Calculated properties

TiWN in P2/m; r2SCAN; ΔEf: -0.77 eV/atom
Ga2Te2S3 in C2/m; HSE06+D3(BJ); V/N: 24.1 Å^3/atom
ScTaO4 in I41md; GW (G₀W₀@HSE06); theoretical minimum direct band gap: 5.657 eV
Li2ClBr in P-4m2; r2SCAN; theoretical E_gap: 5.86 eV